Simulation summary

We ran r2SCAN on As1 Pt1 (P63/mmc, #194) and found that its mass density is 12.61 g/cm3, its energy relative to the most stable decomposition products is 192 meV atom⁻¹, its cohesive energy is 4.53 eV per atom and its density of states at the Fermi energy is 0.48 per eV per atom.
We ran r2SCAN on NaAg2CuTe2 (C2/m) and found that its shear modulus μ is 8 GPa and its Young's modulus is 22 GPa.
When Cd2 O1 Sr6 (P21/c, #14) is calculated with r2SCAN+rVV10, the mass density is 4.11 g/cm3, the energy relative to the most stable decomposition products is 58 meV atom⁻¹, the cohesive energy is 2.68 eV per atom and the density of states at the Fermi energy is 0.71 per eV per atom.
When the (210) surface of Sc3ZnN (Pm-3m) is calculated with r2SCAN, the surface energy σ is 1.83 J/m2.